First-principles data

[vdW-DF] antifluorite lithium telluride, uniaxially strained by +2.4% along [111], zero transverse strain: mean electron effective mass = 0.27 m_e
[r2SCAN] boron subphosphide (B6P) in R-3m, no. 166, (0001) biaxial strain, ε = +1.2%: mean electron effective mass = 0.36 m_e
[PBE] Al2GaN3 in I4/mmm, no. 139, uniaxially strained by +3% along [100], zero transverse strain (remark: doubtful): mean electron effective mass = 0.35 m_e
[LDA] K2S in Fm-3m: mean electron effective mass = 0.34 m_e